First-principles data

GaAlPSb (R3m), neutral Ga-on-Al antisite defect (Ga_{Al}), 28-atom host supercell, chemical potentials taken from the elemental phases / PBE / formation energy: 0.09 eV
Ga₆Te₂Se₃S, sheet / PBEsol (remark: doubtful: it includes the strain energy of another functional's geometry) / formation energy: -0.45 eV per atom
InAl2P3 (Imm2), (010) surface, 11.9 Å film / PBE / computed smallest direct gap: 1.739 eV
Sb₄SSeTe₄ (Cm) / PET-MAD-S 1.6+D3(BJ) (machine-learned potential) (remark: without LO-TO splitting) / highest zone-center phonon frequency: 229 cm⁻¹
ZrSnS2Se2 (Pm) / rev-vdW-DF2 / density of states within about 0.2 eV of the Fermi level: 0.177 states/eV per atom
Co2C (Pnnm) / WC / computed band gap: 0.00 eV
W₂Ta (P-3m1), (10-10) slab, slab thickness = 15.8 Å / PBEsol / work function: 4.28 eV
Zn₂SSe (R3m), (11-20) slab, slab thickness = 7.8 Å / PBE (remark: doubtful: it includes the strain energy of another functional's geometry) / surface energy: 0.32 J/m²
La₃LuO₆ (Cm) / MACE-MPA-0 (machine-learned potential) / formation energy: -3.61 eV per atom
Sb₂Se₂Te (R-3m), sheet, 1L / r²SCAN+D3(BJ) / ionization potential: 5.58 eV
NbCu₂ (Fd-3m), substitutional Pt impurity at the Cu site (Pt_{Cu}), sublattice concentration 1/16 / PBE / density of states within about 0.4 eV of the Fermi level: 1.217 states/eV per atom
HgCd2S2Se (P3m1), (11-20) surface, 8.4 Å film / HSE06+D3(BJ) / computed smallest direct gap: 2.145 eV